Calculated properties

| crystal | space group | system | method | remark | highest zone-center phonon frequency [cm⁻¹] |
|---|---|---|---|---|---|
| Co6Zn3Si2Ge | Cmmm | +2% biaxial strain in the (001) plane | PBEsol | without LO-TO splitting | 368 |
| Au$_2$IrAg$_3$ | P4/mmm, No. 123 | - | PBEsol | without LO-TO splitting | 181 |